Calculated properties

| Compound | Space group | Case | Theory | Result |
|---|---|---|---|---|
| ScPtPdIn | F-43m, cubic | (110) surface plane, 9.2 Å film | BLYP | work function 3.4 eV |
| Hf2WIrO8 | Cmmm, orthorhombic | neutral O self-interstitial, 24-atom cell, from the pure elements | DFT (PBEsol) | defect formation enthalpy ΔH_f -1.3 eV |
| SrMgAg | P4/nmm, tetragonal | (100) surface plane, 4.5 Å film | r2SCAN meta-GGA | mean NN distance 2.904 Å; slab thickness between the outermost nuclei 2.860 Å; minimum interatomic distance 2.767 Å |
| Cu2HgSiSe2Te2 | C2, monoclinic | - | r2SCAN meta-GGA | unit-cell edge length a 12.72 Å; b-axis length 5.966 Å; unit-cell parameter c 5.944 Å |
| MgC2 (magnesium dicarbide) | P4_2/mnm, tetragonal | (100) surface plane, 11.8 Å film | DFT-LDA | E_vac − E_CBM 4.3 eV |
| Ag2HgSiSe4 | I-42m | - | DFT (PBEsol) | theoretical energy gap 0.0 eV |
| Ni2H | P-3m1, trigonal | (10-10) surface plane, 10.9 Å film | r2SCAN meta-GGA | magnetic moment 0.3 Bohr magnetons per atom |
| HfNi6Ge6 | P6/mmm, hexagonal | (10-11) surface plane, 3.8 Å film | DFT (PBEsol) | D(E) averaged from about 0.2 eV below to about 0.2 eV above E_F 1.088 states/eV per atom |